DFT results

Compound, Symmetry, System, Theory, Result
L12 Ru3Nb, #221, "point defect Pd(Nb), 1/8 substitution", DFT-r2SCAN, a 3.865 angstrom; average distance from the dopant site to its 12 nearest neighbors 2.697 angstrom; relative change in volume per atom -0.492 %
InAg5, #160, "point defect Sn(In), 1/4 substitution", DFT-r2SCAN, a 3.003 angstrom; c 42.55 angstrom; average distance from the dopant site to its 12 nearest neighbors 3.022 angstrom; relative change in volume per atom 0.725 %
Nb5V2CN6, P3m1, "P substituting for N (site 2 of 6), 16.7% P", DFT-r2SCAN, a 2.957 angstrom; c 20.27 angstrom; average distance from the dopant site to its 6 nearest neighbors 2.424 angstrom; relative change in volume per atom 6.119 %
alpha-InCuSe2, -, "point defect Mn(Cu), 1/8 substitution", DFT-r2SCAN, a 5.845 angstrom; c 11.76 angstrom; average distance from the dopant site to its 4 nearest neighbors 2.538 angstrom; relative change in volume per atom 2.067 %